PBE+D3(BJ) run on Bi3SbSe3Te3 (space group P1, triclinic) finished: computed HOMO-LUMO gap = 0.097 eV
GGA-PBE run on cubic sodium bismuthide finished: computed HOMO-LUMO gap = 0.000 eV
HSEsol run on MoSTe (space group P-3m1), Br substituting for S, 1 in 8 (remark: doubtful: the step to a band edge, which was taken from another method's bands, may not hold here) finished: computed HOMO-LUMO gap = 0.000 eV
GGA-PBEsol run on RhCo3Si4 (space group R3, rhombohedral), substitutional iridium impurity at the rhodium site (Ir(Rh)), biaxially strained by +1.6% in the (0001) plane ({111} in cubic notation), substituted fraction 1/4 finished: computed HOMO-LUMO gap = 0.000 eV
RPBE run on Sn4GeSeTe4 (space group Cm, monoclinic) finished: computed HOMO-LUMO gap = 0.149 eV
optB88-vdW run on HfSnS4 (space group P2/m, monoclinic), substitutional scandium impurity at the hafnium site (Sc(Hf)), (100) biaxial strain ε = +1.5% ({0001} in hexagonal indices), substitution fraction 1/4 finished: computed HOMO-LUMO gap = 0.000 eV
GFN1-xTB (tight binding) run on GeSi5 (space group Cm), neutral Si vacancy (site 4 of 10), 36-atom cell finished: computed HOMO-LUMO gap = 0.000 eV
mBJ run on Ba3Si4 (space group P42/mnm, tetragonal) finished: computed HOMO-LUMO gap = 0.159 eV
GGA-PBEsol run on ReSTe (space group I-4m2, tetragonal), substitutional indium impurity at the rhenium site (In(Re)), on 1 of 8 sublattice sites (remark: doubtful: the moment doesn't fit the electron count, so bands are partly filled on this k-mesh) finished: computed HOMO-LUMO gap = 0.000 eV
PBE+U run on n = 3 Ruddlesden–Popper Sr4Ti3O10, substitutional nitrogen impurity at the oxygen site (N(O)) (site 1 of 4), N doping level: 5% finished: computed HOMO-LUMO gap = 0.000 eV
HSEsol run on MoWSe4 (space group P-6m2, hexagonal), neutral tungsten vacancy (V(W)), cell size N_atoms = 24 (remark: doubtful: the moment doesn't fit the electron count, so bands are partly filled on this k-mesh) finished: computed HOMO-LUMO gap = 0.000 eV, total magnetic moment per cell = 1.5 Bohr magnetons, maximum spin magnetic moment on a single atom = 0.153 Bohr magnetons
revTPSS run on Bi5Sb3 (space group R3m), As substituting for Sb, 1 in 12 finished: computed HOMO-LUMO gap = 0.000 eV
r2SCAN meta-GGA run on InGaSb2 (space group P-4m2), Ge substituting for In, 12.5% Ge finished: computed HOMO-LUMO gap = 0.000 eV
DFT-LDA run on silicon (space group R-3m, rhombohedral), substitutional phosphorus impurity (P(Si)), 12.5% P-doped, under -2% (111) epitaxial strain finished: computed HOMO-LUMO gap = 0.000 eV, computed widest band gap in the vicinity of the Fermi level = 0.275 eV; vs experiment: undoped Si (diamond structure, Fd-3m): band gap 1.1 eV (0 K)
HSE06 hybrid DFT run on half-Heusler ScPdSb, substitutional titanium impurity at the scandium site (Ti(Sc)), on 1 of 8 sublattice sites finished: computed HOMO-LUMO gap = 0.000 eV
r2SCAN+rVV10 run on Mo4S3Se2Te3 (space group Cm, monoclinic), neutral molybdenum vacancy (V(Mo)) (next to 1 S, 2 Se and 3 Te), cell size N_atoms = 24 finished: computed HOMO-LUMO gap = 0.000 eV
GGA-PBEsol run on Al3AsSb2 (space group P3m1, trigonal), neutral aluminum self-interstitial (Al(i)), cell size N_atoms = 36 finished: computed HOMO-LUMO gap = 0.000 eV, computed widest band gap in the vicinity of the Fermi level = 0.248 eV
DFT-LDA run on GaAlAsSb (space group R3m), neutral Ga vacancy, under +0.8% of biaxial strain in the (0001) plane (on the ordered crystal's own axes), 28-atom cell finished: computed HOMO-LUMO gap = 0.000 eV
GGA-PBEsol run on SnSi7 (space group P-4m2), Ga substituting for Si (site 3 of 4), 7.14% Ga finished: computed HOMO-LUMO gap = 0.000 eV, computed widest band gap in the vicinity of the Fermi level = 0.294 eV
GGA-PBEsol run on CdHg4Te5 (space group F222), Cu substituting for Hg (site 1 of 2), 1 in 12 finished: computed HOMO-LUMO gap = 0.000 eV
r2SCAN meta-GGA run on ε-iron monosilicide, substitutional boron impurity at the silicon site (B(Si)), on 1 of 16 sublattice sites (remark: doubtful: the moment doesn't fit the electron count, so bands are partly filled on this k-mesh) finished: computed HOMO-LUMO gap = 0.000 eV
mBJ run on WMo2S6 (space group Cm, monoclinic), substitutional bismuth impurity at the molybdenum site (Bi(Mo)) (site 2 of 2), on 1 of 6 sublattice sites (remark: doubtful: the moment doesn't fit the electron count, so bands are partly filled on this k-mesh) finished: computed HOMO-LUMO gap = 0.000 eV
GGA-PBEsol run on inverse perovskite Ca3SnO, neutral calcium vacancy (V(Ca)), cell size N_atoms = 35 finished: computed HOMO-LUMO gap = 0.000 eV
GGA-PBEsol run on CdHg3Te4 (space group P-43m, cubic), substitutional gallium impurity at the cadmium site (Ga(Cd)), on 1 of 4 sublattice sites finished: computed HOMO-LUMO gap = 0.000 eV